Simulation summary

Crystal	Symmetry	System	Theory	Enthalpy of formation [eV/atom]
Sr2Pd	Pnma	-	r2SCAN	-0.4
Cr(SO4)(OH)	C2/c	-	r2SCAN	-1.7
ZrTa8Se	P4/nmm	-	PBE	-0.2
ScTi2CuB5	Cmcm	non-spin-polarized	r2SCAN	-0.9
LiCr2VO7	P1	-	r2SCAN+U	-2.2
scheelite lithium gadolinium fluoride	-	-	PBE	-3.7
Ni2MnTeO6	R3	-	r2SCAN+U	-1.4
Mg16ZrAl12	I-43m	-	r2SCAN	-0.1
MoSBr	F-43m	-	PBE	-0.8
La2ThO5	R-3m	-	HSE06	-3.7
CuNiF5	C2	-	r2SCAN+U	-1.9
AgGa2Cl8	C2/m	-	r2SCAN+rVV10	-1.2
KFe3O6	P6_322	-	r2SCAN+U	-1.5
Cu2ThSe3	Cmc2_1	-	r2SCAN+rVV10	-1.1
UOsIrSi2	P4/nmm	-	r2SCAN	-0.8
Ta3Nb2ReRu4	R-3m	-	PBE	-0.3
AgNi2O4	P-1	-	r2SCAN	-0.8
NaPaF6	Fm-3m	-	r2SCAN	-3.8
Sc2Hf5O13	P1	-	r2SCAN	-3.8
Ti3Ni4Al	Im-3m	-	PBE	-0.4
Li2AlGe	F-43m	-	PBE	-0.1
MnCoSb	Fm-3m	-	r2SCAN	-0.2
RbPbBr3 (rubidium lead bromide)	Pnma	-	r2SCAN+rVV10	-1.4
Y2BrCl2	C2/m	-	r2SCAN+rVV10	-2.1